DFT results

interface between PdIn and c-BN(001) by r2SCAN with HSE06 band edges (remark: this method failed its lab check) -> electron barrier 2.94 eV, hole barrier 2.84 eV
cubic xenon(100)/tetragonal HgCdTe₂(001) [zincblende (100)] interface by r2SCAN+rVV10 -> work of separation 0.13 J/m², shortest distance across 4.09 Å, interface dipole -0.10 eV
interface between ruthenium and In₂AsP(001) by r2SCAN with HSE06 band edges (remark: this method failed a lab check: a barrier's change between two contacts on one III–V crystal; this method failed a lab check: a barrier's change between two nitrides or other such compounds on Si or Ge) -> electron barrier 0.01 eV, hole barrier 0.74 eV
In0.6875Al0.1875Ga0.125As0.0625P0.9375/In0.4375Al0.5625As0.5625P0.4375 on GaAs(001) by HSE06 + spin-orbit coupling -> electron barrier from the first layer into the second 0.101 eV, hole barrier from the first layer into the second -0.059 eV, computed first layer's gap 1.883 eV, computed second layer's gap 1.926 eV
crystalline Ir₃Ta/a-Al₂O₃ gate stack by r²SCAN (remark: a learned potential made the glass; this method failed its lab check) -> effective work function 4.812 eV
crystalline IrNi/a-HfO₂ gate stack, with 2 O/nm² at the interface by r²SCAN (remark: a learned potential made the glass; this method failed its lab check) -> effective work function 5.101 eV
Mo(110) on B2O3(01−11) (trigonal boria structure) by r2SCAN+rVV10 -> spacing 1.98 Å
interface between rhodium monoarsenide and 3C-SiC(110) by r2SCAN with HSE06 band edges (remark: this method failed its lab check) -> electron barrier 0.82 eV, hole barrier 1.41 eV
P63/mmc MnSb(10-10) on P42/mnm SnO2(100) by r2SCAN+rVV10 with HSE06 band edges (remark: this method failed a lab check: a barrier's change between two metals on one substrate) -> electron barrier -0.34 eV, hole barrier 3.19 eV
cubic cobalt aluminate (100)/tetragonal barium orthostannate (001) interface by r2SCAN+rVV10 -> work of separation 1.71 J/m², shortest distance across 1.76 Å, interface dipole 2.83 eV
interface between sodium and silicon(001) by r2SCAN with HSE06 band edges -> electron barrier 0.74 eV, hole barrier 0.38 eV; vs observed: Na on Si: Schottky barrier for electrons = 0.43 eV (300 K, n-type)
a-SiO₂/largely crystalline HfO₂ with a layer of (Na,Nb)Ox, Na:Nb = 50:50 by r2SCAN with HSE06's opening (remark: a learned potential made the glass) -> computed slab gap 4.310 eV
a-Nb₀.₉Ta₀.₁O₂.₅/gallium nitride heterojunction by dielectric-dependent PBE0 (remark: a learned potential made the glass) -> computed insulator gap 5.342 eV
Al3Sc(111) on Sn-ended Zr2SnC(0001) (211 MAX structure) by r2SCAN+rVV10 -> work of separation 2.10 J/m², work of adhesion (at most twice the metal's surface energy) 2.10 J/m², contact angle 67 degrees, spacing 2.50 Å
tetragonal cadmium silicon arsenide (110)/cubic copper(I) bromide (110) heterojunction by HSE06 (remark: this method missed its lab check) -> valence offset (film less substrate) 0.23 eV, conduction offset (film less substrate) -0.49 eV
P4/mmm TiAlN2(001) [rock salt (100)] on P-4m2 AlInP2(100) [zincblende (110)] by r2SCAN+rVV10 (remark: this method failed a lab check: work of separation) -> work of separation 1.38 J/m²